DFT (PBEsol) gives Al$_{5}$N$_{2}$P$_{3}$ in R3m, rhombohedral a theoretical band gap of 0.0 eV. hybrid DFT (HSE06) predicts that HgMg$_{2}$O$_{3}$ in Cmcm, orthorhombic has a theoretical band gap of 0.0 eV. hybrid DFT (HSE06) predicts that LuNaO$_{2}$ in P6$_{3}$/mmc, hexagonal (ε_[1$\bar{1}$00] = +1%, uniaxial) has a theoretical band gap of 5.2 eV. TASK predicts that ordered Sn$_{0.2}$Ge$_{0.1}$Si$_{0.7}$ in Imm2, orthorhombic has a theoretical band gap of 0.5 eV. evGW@r²SCAN predicts that Al$_{3}$In$_{4}$P$_{6}$Sb in Cm, monoclinic has a theoretical band gap of 2.0 eV. DFT (PBEsol) predicts that RbNa2Ce3S6 in C2/m has a theoretical band gap of 0.0 eV. GW (G₀W₀@HSE06) predicts that ordered Zn$_{0.5}$Cd$_{0.25}$Hg$_{0.25}$S$_{0.75}$Se$_{0.25}$ in Pm, monoclinic (under biaxial strain of -1.2% in the (001) plane) has a theoretical band gap of 1.8 eV. GFN1-xTB (tight binding) gives SiC in Imm2 (at 2 GPa) a theoretical band gap of 1.1 eV. Experiment gives SiC (hexagonal, P63mc) at ambient pressure a band gap of 3.0 eV (293 K). HSE06+D3(BJ) predicts that ordered WS$_{1.25}$Se$_{0.75}$ in P3m1, trigonal (at 1 GPa) has a theoretical band gap of 1.1 eV. hybrid DFT (HSE06) gives HfNBr in P4/nmm, tetragonal a theoretical band gap of 3.3 eV. hybrid DFT (HSE06) gives Au$_{5}$Pt in Cmmm, orthorhombic a theoretical band gap of 0.0 eV. hybrid DFT (HSE06) predicts that Na2ZnSnSTe3 in Cm (remark: doubtful) has a theoretical band gap of 0.9 eV. DFT (PBEsol) gives ordered Sn$_{0.5}$Ge$_{0.5}$S$_{0.5}$Te$_{0.5}$ in Pm, monoclinic (under biaxial strain of -0.5% in the (100) plane) a theoretical band gap of 0.0 eV. DSH+SOC gives Hg$_{2}$Mg$_{4}$Te$_{3}$S$_{3}$ in P1, triclinic a theoretical band gap of 2.2 eV. MN15 predicts that ordered BaSe$_{0.8}$Te$_{0.2}$ in Immm, orthorhombic (lattice parameters set to Pb$_{5}$Se$_{4}$Te values) has a theoretical band gap of 2.9 eV. hybrid DFT (HSE06) predicts that ZnAuPd in I4mm, tetragonal (biaxially strained by +2.25% in the (001) plane, cell otherwise fixed) has a theoretical band gap of 0.0 eV.